* (101) surface of α-cristobalite SiO2 with a single-silanol density of 4.9 nm⁻², Br atom (in BrHOSb; bonded to Sb) of the adsorbed product of the step O-SbBr2* + H2O → O-SbBr(OH)* + HBr (earlier: SbBr3 binds at O-H and loses Br as HBr), coverage 0.61 × 10¹⁴ cm⁻²: PBEsol ΔSCF on r²SCAN+rVV10 geometries (remark: its lab check passed, but had no case like this; the product may have lower forms; less sure, as electrons probably drifted into a level that the hole pulls down) Br 3d5/2 binding energy (referenced to the vacuum level of the adsorbate-free surface, calibrated to one measured line) 75.73 eV
* pristine anatase TiO2(101), Br atom (bonded to H, and to Ti of the surface) of intact adsorbed HBr, coverage 0.86 × 10¹⁴ cm⁻²: r²SCAN ΔSCF on r²SCAN+rVV10 geometries (remark: its lab check passed, but had no case like this; at best metastable, as a reacted form is lower) Br 3d5/2 binding energy (referenced to the vacuum level of the adsorbate-free surface, calibrated to one measured line) 76.78 eV
* bare NiSi(010), in the setting Pnma, whose b is the shortest axis, Br atom (bonded to Si of the surface) of reacted TiBr4 (split into Br3Ti (on Ni and Si) and Br (on Si)), coverage 0.89 per nm²: PBEsol ΔSCF on r²SCAN+rVV10 geometries (remark: its lab check passed, but had no case like this; the thin slab distorts; the surface is metastable, as it has a lower form; other products may be lower) binding energy of the Br 3d5/2 photoemission line (zero at the Fermi level, calibrated using one measured line) 68.87 eV